DFT results

LAK on r2SCAN geometries predicts that heavily Te-doped diamond (Fd-3m, doping concentration 2.8 × 10²¹ cm⁻³, 1.56% of C lattice sites) (periodic array of neutral dopants, at the undoped r2SCAN lattice, site symmetry 3m, no spin-orbit coupling) (remark: not checked against measurements; another form is close in energy, and other methods may prefer it) has a theoretical mean energy of the Te p level in the gap (above the valence band edge) of 3.90 eV, a theoretical bottom of the Te p level in the gap (above the valence band edge) of 3.45 eV, a theoretical top of the Te p level in the gap (above the valence band edge) of 4.11 eV, a filling of the Te p level in the gap of 100 % and a share on Te of the Te p level in the gap of 37 %.
TASK on r2SCAN geometries predicts that heavily Te-doped diamond (Fd-3m, doping concentration 1.4 × 10²¹ cm⁻³, 0.781% of C lattice sites) (periodic array of neutral dopants, at the undoped r2SCAN lattice, site symmetry 3m, no spin-orbit coupling) (remark: not checked against measurements; another form is close in energy, and other methods may prefer it) has a theoretical mean energy of the Te p level in the gap (above the valence band edge) of 3.59 eV, a theoretical bottom of the Te p level in the gap (above the valence band edge) of 3.28 eV, a theoretical top of the Te p level in the gap (above the valence band edge) of 3.79 eV, a filling of the Te p level in the gap of 100 % and a share on Te of the Te p level in the gap of 34 %.